DFT results

Task: estimate the PBEsol result for Ir4P4TeS3 [R3].
Answer: electron effective mass m* 0.53 m₀

Task: estimate the AM05 result for Sr2ZrTiO6 [Pm] (remark: doubtful).
Answer: electron effective mass m* 4.00 m₀

Q: What does r2SCAN give for CaSc2TiO6 [R3] (remark: doubtful)?
A: The electron effective mass m* is 4.70 m₀.

Q: What does HISS give for InBiS4 [P2/c]?
A: The electron effective mass m* is 0.27 m₀.

Task: estimate the PBEsol result for Mg2Cd2ZnTe5 [Imm2].
Answer: electron effective mass m* 0.11 m₀

Task: estimate the AK13 result for ZrN2O6F2 [P-3m1] (remark: doubtful).
Answer: electron effective mass m* 1.10 m₀

Q: What does r2SCAN give for InAsO4 [I4_1/a]?
A: The electron effective mass m* is 0.23 m₀.

Task: estimate the PBEsol result for LiCrSe2 [R3m].
Answer: electron effective mass m* 0.62 m₀

Q: What does TASK give for SrAl2S4 [I422] (remark: doubtful)?
A: The electron effective mass m* is 0.57 m₀.

Task: estimate the LAK result for HfZrRh2P2 [R3m].
Answer: electron effective mass m* 0.36 m₀

Task: estimate the r2SCAN result for Sc6ZnGeN8 [P-42m].
Answer: electron effective mass m* 0.45 m₀

Task: estimate the AM05 result for GaB4As5 [Cm].
Answer: electron effective mass m* 0.29 m₀

Task: estimate the PBEsol result for Zn2SiO4 [Cmc2_1].
Answer: electron effective mass m* 0.27 m₀

Task: estimate the r²SCAN+rVV10 result for ZnTa2O6 [Imm2].
Answer: electron effective mass m* 0.78 m₀

Task: estimate the WC result for ZrRuTe [F-43m].
Answer: electron effective mass m* 0.37 m₀

Q: What does PBEsol give for ZrAuAl [F-43m]?
A: The electron effective mass m* is 0.29 m₀.